Computed values

r²SCAN+rVV10 with HSE06 band edges predicts that hexagonal Tl(10-11) on cubic OsSi(100) (remark: this method failed a lab check: a barrier's change between two metals on one substrate) has a ΦBn of 0.72 eV and a ΦBp of 0.07 eV.